First-principles data

We ran SevenNet-l3i5 (machine-learned potential) on La₄N₂Se₃ in Pnnm, orthorhombic and found that its lowest optical phonon frequency at Γ (imaginary shown as negative) is 29.96 cm^-1.